With PBE, we obtain for the (10-10) surface of CoMn (R-3m) (t_film = 4.9 Å) (remark: doubtful) a work function of 3.97 eV. Calculations on the (010) surface of AgAl3 (R-3m) (t_film = 5.8 Å) with r²SCAN yield a work function of 4.25 eV.